DFT results

Calculations on a vacancy on the O sublattice adjacent to Y-site Ge in cubic Y$_2$O$_3$ (charge state +3, at the Y site coordinated by 6 O at 2.25–2.33 Å) with r2SCAN (remark: such values missed their lab check) yield an initial-state shift in O 1s core-electron binding energy (ΔCEBE) from its perfect-crystal value, for a single atom 1.7 Å from the defect center of 1.94 eV, an initial-state shift in O 1s core-electron binding energy (ΔCEBE) from its perfect-crystal value, for a single atom 1.8 Å from the defect center of 1.91 eV, an initial-state shift in O 1s core-electron binding energy (ΔCEBE) from its perfect-crystal value, for a single atom 1.9 Å from the defect center of 1.80 eV, an initial-state shift in O 1s core-electron binding energy (ΔCEBE) from its perfect-crystal value, for a single atom 3.0 Å from the defect center of 1.88 eV, an initial-state shift in O 1s core-electron binding energy (ΔCEBE) from its perfect-crystal value, for a single atom 3.2 Å from the defect center of 0.36 eV and an initial-state shift in O 1s core-electron binding energy (ΔCEBE) from its perfect-crystal value, for a single atom 3.3 Å from the defect center of 1.03 eV.